According to r²SCAN, tetragonal ZnBeRh₂ (P4/mmm) has a mass density of 9.72 g/cc, a decomposition energy ΔE_d (compound minus competing phases) of 30 meV atom⁻¹, an atomisation energy per atom of 4.54 eV/atom and a DOS at E_F of 0.60 per eV per atom.
At the r²SCAN level, 1T-tantalum carbosulfide shows a net magnetization of 0.00 μ_B/atom.
According to isotropic Eliashberg theory in PBEsol, orthorhombic AlZn₂Li (Pmmn) has an isotropic Eliashberg T_c of 0.0 K.
At the r²SCAN+rVV10 level, orthorhombic Sn₂BaGe₄ (Cmcm) shows a transport spin polarization (negative if minority spins dominate) of 0.0 %, a √⟨v_F²⟩ of 7.01 10⁵ m/s, a lowest plasma frequency ω_p along any direction of 1.62 eV, a bulk resistivity times mean free path, ρ_0λ of 25.3 10⁻¹⁶ Ω m², a ρλ along the best axis of 11.4 10⁻¹⁶ Ω m² and a highest ρλ among the transport axes of 97.1 10⁻¹⁶ Ω m².